Computed values

When BaLa2Ru [R3m, No. 160] is calculated with DFT (r2SCAN), the barium 5p occupation number per atom is 6.0, the occupied Ba 5p band centre relative to E_F is -14.52 eV, the lanthanum 5d occupation number per atom is 2.1, the occupied La 5d band centre relative to E_F is -1.51 eV, the lanthanum 4f occupation number per atom is 0.2 and the occupied La 4f band centre relative to E_F is -1.50 eV.
We ran DFT (r2SCAN) on the 197Au Mössbauer parameters of Sr2Pd3AuSi4 [P-4m2, No. 115] and found that its Au quadrupole splitting is 0.15 mm/s.
We ran DFT (r2SCAN) on the 197Au Mössbauer parameters of CuAuSe2S2 [P2_1/m, No. 11] and found that its Au quadrupole splitting is 2.67 mm/s, its zz component of the Au electric-field-gradient tensor in its principal axis system is 25.0 ×10²¹ V/m² and its asymmetry parameter of the electric field gradient at Au is 0.24.
We ran r²SCAN+rVV10 on Tl4Nd3BiS8 [R-3m, No. 166] and found that its energy spacing of the two uppermost valence bands is 0.61 eV.
We ran DFT (r2SCAN) on La2IrPtZn4 [Amm2, No. 38] and found that its zz component of the Ir electric-field-gradient tensor in its principal axis system is 34.9 ×10²¹ V/m², its asymmetry parameter of the electric field gradient at Ir is 0.73, its magnitude of the Ir quadrupole coupling constant is 688 MHz, its highest nuclear quadrupole resonance frequency of iridium is 373 MHz, its zz component of the Pt electric-field-gradient tensor in its principal axis system is 36.0 ×10²¹ V/m² and its asymmetry parameter of the electric field gradient at Pt is 0.45.
We ran HSE06+SOC on n-type conduction in Ti3Pt4Sb4 [I-42m, No. 121] and found that its 300 K Seebeck coefficient when doped to 1e+18 carriers per cubic centimeter is -559 μV/K, its 300 K Seebeck coefficient when doped to 1e+19 carriers per cubic centimeter is -363 μV/K, its 300 K Seebeck coefficient when doped to 1e+20 carriers per cubic centimeter is -189 μV/K and its 300 K Seebeck coefficient when doped to 1e+21 carriers per cubic centimeter is -83 μV/K.
We ran r²SCAN+SOC on Ti2VNi9 [P4/mmm, No. 123] and found that its magnetic anisotropy energy density is -0.015 MJ/m³ and its magneto-crystalline anisotropy energy E_MCA is -0.013 meV per magnetic atom.
We ran DFT (r2SCAN) on Sc3IrCu2Al3 [P-62m, No. 189] and found that its magnitude of the Ir quadrupole coupling constant is 351 MHz and its highest nuclear quadrupole resonance frequency of iridium is 175 MHz.
We ran HSE06 with a spin-orbit shift on a bilayer with Bi2Te3 on top of MoSi2N4 and found that its theoretical E_g(bottom layer) is 2.396 eV and its theoretical E_g(top layer) is 0.439 eV.
We ran DFT (r2SCAN) on Sr5Ca7 [Pmm2] and found that its plasma frequency ω_p is 0.82 eV, its rms band velocity at the Fermi level is 1.93 ×10⁵ m/s, its ρλ is 161 ×10⁻¹⁶ Ω m², its min. plasma freq. is 0.75 eV, its ħω_p (max) is 0.90 eV and its resistivity scaling figure of merit ρλ for the best axis is 132 ×10⁻¹⁶ Ω m².
We ran r²SCAN+SOC on BiScSe3 [P21/m] (remark: The undoped crystal's own electrons and holes change the coefficient by 10 μV/K or more up to 10¹⁸ per cm³ at 600 K and up to 10¹⁹ at 900 K, and the second set's often at heavier doping and lower temperature too. Those values hang on the gap, and on giving electrons and holes the same relaxation time. r2SCAN usually makes a gap too narrow. HSE06 gives these bands a gap of 0.84 eV) and found that its thermopower S (undoped, T = 600 K) is -2 μV/K and its thermopower S (undoped, T = 900 K) is 5 μV/K.
When Mg2Pt6B [P4/mmm, No. 123] is calculated with DFT (r2SCAN), the bandwidth of hyperbolic dispersion is 0.00 eV.
When Hf_Y in monoclinic Y2O3 [C2/m, No. 12] (Wyckoff position 4i (0.47, 0, 0.19), at the chemical potential limit that most favours the defect) is calculated with r²SCAN with HSE06 band edges, the formation energy (E_F = E_g/2) is -1.32 eV.
When Fe5RuIr6 [Immm, No. 71] is calculated with DFT (r2SCAN), the asymmetry parameter of the electric field gradient at Ru is 0.77.
We ran r²SCAN+SOC on V2Ru5Ir [Amm2, No. 38] and found that its orbital magnetic moment of iridium with spins along c is 0.009 μ_B and its orbital magnetic moment of iridium with spins along the a axis is 0.013 μ_B.
When NASICON-type Na4Fe2(PO4)3 is calculated with r²SCAN+U shifted to the HSE06 gap, the η_max of an ideal 0.5 μm thick solar cell (direct transitions only) is 0.5 %.
We ran DFT (r2SCAN) on LaIrBN [P4/nmm, No. 129] and found that its zz component of the Ir electric-field-gradient tensor in its principal axis system is 55.0 ×10²¹ V/m² and its asymmetry parameter of the electric field gradient at Ir is 0.00.
We ran DFT (r2SCAN) on amorphous Ti1O1.71N0.19 on InAs (remark: a learned potential made the glass; this method failed its lab check) and found that its dielectric film density is 3.338 g/cm^3 and its insulator ε_∞ is 4.990.
We ran hybrid DFT (HSE06) on NaMn5S8 [P1, No. 1] and found that its theoretical electronic band gap is 0.8 eV.
We ran DFT (r2SCAN) on Mg2IrGe [P6_3/mmc, No. 194] and found that its visible transmittance T_vis at a film thickness of 10 nm is 30 %.
We ran GW (G0W0 from r²SCAN) on Ag2ZnSnTeS3 [Cm, No. 8] and found that its theoretical E_g (direct) is 1.07 eV, its theoretical energy gap including spin-orbit interaction is 1.07 eV and its theoretical smallest direct gap including spin–orbit coupling (SOC) is 1.07 eV.
We ran r²SCAN+rVV10 on Ru(0001) on SiO2(0001) (quartz structure) and found that its equilibrium interfacial distance d_0 is 3.21 Å.
We ran GW (G0W0 from r²SCAN) on Cd2OS [I-42d, No. 122] and found that its theoretical electronic band gap is 1.5 eV.
We ran DD-RSH-CAM on V_Cd in Cd2Sn2SbP3 [C2, No. 5] (remark: further charges may be stable) and found that its (2−/0) charge transition level above the VBM is 0.62 eV and its (2−/0) charge transition level below the CBM is 0.17 eV.
We ran DFT (r2SCAN) on WPt2Au [P4/mmm] and found that its magnitude of the Au quadrupole coupling constant is 149 MHz and its highest nuclear quadrupole resonance frequency of gold is 74.5 MHz.
We ran DFT (r2SCAN) on the 197Au Mössbauer spectrum of Mg5PdAu2In2 [P4/mbm] and found that its Au quadrupole splitting is 0.87 mm/s, its zz component of the Au electric-field-gradient tensor in its principal axis system is 7.11 ×10²¹ V/m² and its asymmetry parameter of the electric field gradient at Au is 0.99.
When Cr2NiB2 [P4/mbm] is calculated with r²SCAN+SOC, the orbital magnetic moment of chromium with spins along c is -0.008 μ_B and the orbital magnetic moment of chromium with spins along the a axis is -0.009 μ_B.
We ran r²SCAN+rVV10 with HSE06 band edges on Mn on Zn's site in ZnBr2 [I41/acd] (in the growth that favours it most) (remark: further charges may be stable) and found that its formation energy (E_F = E_g/2) is 0.27 eV.
We ran r²SCAN with HSE06 band edges on V_H in CdSO4·H2O [P2_1/c, No. 14] (lattice site 4e (0.43, 0.07, 0.3), growth environment where the defect forms most readily) and found that its defect formation energy of the +1 charge state for E_F at the valence band edge is 1.15 eV, its defect formation energy of the 0 charge state for E_F at the valence band edge is 2.11 eV and its defect formation energy of the -1 charge state for E_F at the valence band edge is 3.80 eV.
When NbFeRhGa [F-43m, No. 216] is calculated with r²SCAN+SOC, the orbital magnetic moment of iron with spins along c is 0.039 μ_B, the orbital magnetic moment of rhodium with spins along c is 0.016 μ_B, the orbital magnetic moment of iron with spins along the a axis is 0.039 μ_B and the orbital magnetic moment of rhodium with spins along the a axis is 0.006 μ_B.
We ran r²SCAN+rVV10 on Ag2HgGeTe2S2 [Fmm2, No. 42] and found that its magnitude of the Ge quadrupole coupling constant is 7.27 MHz.
When CoGaRhO4 [P4_122, No. 91] is calculated with r²SCAN+U shifted to the HSE06 gap, the long-wavelength limit of the optical refractive index n_∞ is 2.26, the ε_∞ is 5.11, the n(589 nm) is 2.36, the double refraction at long wavelengths is 0.006, the birefringence value (Δn) at λ = 589 nm is 0.013 and the direct absorption edge (α = 1 μm⁻¹) is 3.19 eV.